Simulation summary

According to scalar-relativistic MP2, an isolated pair of neutral He and Hf atoms (lowest electronic state found, relative to the separate atoms) (remark: not checked against measurements) has a pair interaction energy at an interatomic distance of 0.35 Å of 654.6 eV, a pair interaction energy at an interatomic distance of 0.4 Å of 462.3 eV, a pair interaction energy at an interatomic distance of 0.45 Å of 333.1 eV and a pair interaction energy at an interatomic distance of 0.5 Å of 243.9 eV.

At the HSE06 hybrid DFT level, Ni on Al's site in In3AlAs4 in P-43m (an ordered alloy) (remark: spin-orbit coupling matters here, and is left out; less sure for a partly filled d or f shell; this method missed its lab check) shows a trap level E_t − E_v (0/-) of 0.16 eV and a trap depth E_c − E_t (0/-) of 0.88 eV.